HSE06 on r²SCAN geometries gives germanium (space group Fd-3m) with a substitutional vanadium concentration of 1.4×10²¹ atoms/cm³ (3.12 at.%) (periodic array of neutral dopants, at the undoped r2SCAN lattice, no spin-orbit coupling, conduction band edge taken at L) (remark: not checked against measurements) an energy of the conduction valley at Γ relative to the band edge (undoped host) of -0.047 eV, a change on doping in the energy of the conduction valley at Γ relative to the band edge of 0.098 eV and an energy of the conduction valley at 0.81 of the way from Γ to X relative to the band edge (undoped host) of 0.323 eV.
r²SCAN predicts that Ge (Fd-3m) with V on 1.56% of the Ge sites (6.8×10²⁰ cm⁻³) (periodic array of neutral dopants, at the undoped r2SCAN lattice, no spin-orbit coupling, conduction band edge taken at L) (remark: not checked against measurements) has an energy of the conduction valley at Γ relative to the band edge (undoped host) of -0.062 eV, a change on doping in the energy of the conduction valley at Γ relative to the band edge of 0.019 eV, an energy of the conduction valley at 0.81 of the way from Γ to X relative to the band edge (undoped host) of 0.346 eV and a change on doping in the energy of the conduction valley at 0.81 of the way from Γ to X relative to the band edge of 0.004 eV.